Within AM05, As2 Sc2 Se2 Zr1 in Pmmm (remark: doubtful: it includes the strain energy of another functional's geometry) is found to have a formation energy of -1.25 eV per atom.
Co2 Ge1 Ni1 Pd1 Si3 in Pm (1 + 1 superlattice) was studied in MACE-MPA-0 (machine-learned potential), where its formation energy equals -0.45 eV per atom.
Within DFT-PBEsol, FeCoSb2PS in Pm (1 + 1 superlattice) is found to have a formation energy of -0.37 eV per atom.
Within DFT-r2SCAN, O6 Pb2 Ru1 Zr1 in R3m (remark: doubtful: it includes the strain energy of another functional's geometry) is found to have a formation energy of -1.98 eV per atom.
ordered Hf$_{0.25}$Zr$_{0.25}$Ti$_{0.5}$Ge in Pmm2 (1 + 1 superlattice) was studied in TPSS (remark: doubtful: it includes the strain energy of another functional's geometry), where its formation energy equals -0.56 eV per atom.
Within DFT-r2SCAN, perovskite Ti$_{3}$AlC (remark: doubtful: it includes the strain energy of another functional's geometry) is found to have a formation energy of -0.69 eV per atom.
Within DFT (LDA), Co4 Sn2 Ti1 V1 in P4/mmm (1 + 1 superlattice) (remark: doubtful: it includes the strain energy of another functional's geometry) is found to have a formation energy of -0.26 eV per atom.
ordered Cs$_{0.25}$K$_{0.25}$Na$_{0.5}$Au in Pmmm (2 + 2 superlattice) was studied in MACE-MPA-0 (machine-learned potential), where its formation energy equals -0.27 eV per atom.